Simulation summary

crystal	case	functional	d$_{NN}$(Ge–O) at q = 0 [Å]	off-center distance of the Ge dopant, charge state 0 [Å]
cubic perovskite SrTiO$_3$	germanium at the titanium position	DD-RSH-CAM	1.92	0.00